Computed values

compound	symmetry	theory	Re(ε) at 633 nm	absorptive part ε_2 of the complex permittivity for 633 nm light
PtV8Ta3	R3m, No. 160	r2SCAN	0.03	33